DFT results

r²SCAN gives ScPt5Ga2 (Pbam) a B$_0$ of 187 GPa.
a hydrogen-like model (on r²SCAN's band mass) gives a Mg dopant on a Ga site ($\mathrm{Mg_{Ga}}$) in LiAgGa$_2$O$_4$ (P$\bar{3}$m1) (remark: a hydrogen-like estimate) an acceptor level position above E$_v$ of 0.07 eV and an ionization energy of the deepest defect level, measured from the nearer band edge of 0.07 eV.
r²SCAN gives the (101) facet of K$_2$Na$_{13}$ (P4$_2$/mnm) a workfunction of 2.47 eV.
r²SCAN predicts that Nb4Fe5Ni2Si (C2/m) has an E$_f$ of -0.21 eV per atom.